Formula, Symmetry, System, Functional, Remark, Result
K4RhO5, I4, "neutral O vacancy (site 1 of 2), 30-atom cell", r2SCAN, -, total magnetic moment per cell 9 μB; maximum atom-resolved spin moment 1.493 μB
NaBi₂, "Fd-3m, No. 227", "Pb incorporated on the Bi sublattice, 1 of 16 replaced", PBEsol, doubtful, energy of substitution 0.31 eV